Computed values

With DFT-PBEsol, we obtain for TiTa5Ru6 in P2/m (at 3 GPa) an electronic density of states near the Fermi level (within about 0.4 eV) of 0.596 states/eV per atom. With AM05, we obtain for AgHgS (silver mercury sulfide) in Cmcm a mean atomic volume of 24.7 Å³/atom. Calculations on MnNi₂CoB₂ (manganese nickel cobalt boride) in Cm with DFT-PBEsol yield a formation energy per atom of -0.30 eV/atom. With DFT-PBEsol, we obtain for TaVN2 in P-6m2 a lowest ω_opt(Γ) (< 0 if imaginary) of 229.1 cm^-1. Calculations on TiHfNbN₃ (titanium hafnium niobium nitride) in P3m1 with BLYP yield an electronic density of states near the Fermi level (within about 0.2 eV) of 0.391 states/eV per atom. With DFT-PBEsol, we obtain for Ge1 O8 Si2 Sn1 in P3 (under an applied pressure of 4 GPa) a calculated E_gap of 3.04 eV. Calculations on ordered Sn₀.₅Ge₀.₅O₂ in Cmmm (uniaxial strain ∥ [001]: +1.5%) with rigid-ion Morse (force field) yield a mean atomic volume of 10.7 Å³/atom. Calculations on ordered Ge₀.₉Si₀.₁ in I4̄m2 (sheared by +0.75% between the [100] and [001] axes) with GFN1-xTB (tight binding) yield an energy relative to the unstrained structure of 0.172 meV atom⁻¹ and a σ_shear of 0.303 GPa.